Computed values

Formula & Space group & Method & N(E) within ~0.4 eV of E$_F$ [states/eV per atom] \\
\hline
Nb$_2$C & P$\bar{3}$m1 & DFT-LDA & 0.526 \\